Simulation summary

r²SCAN gives AlGa₂CuCa in I-4m2, No. 119 a mean imaginary part of the interband dielectric function from 800 to 2500 nm of 18.
r²SCAN predicts that RuAg₃O₃F₃ in R3, No. 146 has a volumetric mass density of 6.59 g/cc.